1. Ge/Ce co-substituted Pca2₁ Hf0.5Zr0.5O2 (Ge on 6.25% of cation sites, Ce on 6.25% of cation sites), stress-free, one quasi-random Hf14Zr14Ge2Ce2O64 cell, uniform polarization reversal with the polar and spacer layers swapping roles: r²SCAN+rVV10 (remark: this method missed its lab check; another path to the same state is lower; real films switch at far lower fields) ideal coercive field from the steepest point of the switching energy profile, forward 9.5 MV/cm, ideal coercive field from the steepest point of the switching energy profile, backward 11.7 MV/cm
2. Ga and Lu co-doped wurtzite AlN (16.7% and 16.7% of cation sites, respectively), stress-free, one quasi-random Al32Ga8Lu8N48 cell, uniform polarization reversal through the layered hexagonal structure: r2SCAN meta-GGA (remark: the same calculation in r2SCAN+rVV10 missed its lab check; real films switch at far lower fields) ideal coercive field from the steepest point of the switching energy profile, forward 28.6 MV/cm, ideal coercive field from the steepest point of the switching energy profile, backward 29.0 MV/cm
3. Ba/Nb co-substituted Pca2₁ HfO2 (Ba on 6.25% of cation sites, Nb on 12.5% of cation sites), stress-free, one quasi-random Hf26Nb4Ba2O64 cell, uniform polarization reversal with oxygen crossing the cation planes, through Pbcm: DFT (PBEsol) (remark: the same calculation in r2SCAN+rVV10 missed its lab check; real films switch at far lower fields) ideal coercive field from the steepest point of the switching energy profile, forward 14.5 MV/cm, ideal coercive field from the steepest point of the switching energy profile, backward 15.3 MV/cm
4. Sr/Ta co-substituted Pca2₁ ZrO2 (Sr on 3.12% of cation sites, Ta on 6.25% of cation sites), stress-free, one quasi-random Zr29Ta2SrO64 cell, uniform polarization reversal with the polar and spacer layers swapping roles: r²SCAN+rVV10 (remark: this method missed its lab check; real films switch at far lower fields) ideal coercive field from the steepest point of the switching energy profile, forward 9.6 MV/cm, ideal coercive field from the steepest point of the switching energy profile, backward 9.6 MV/cm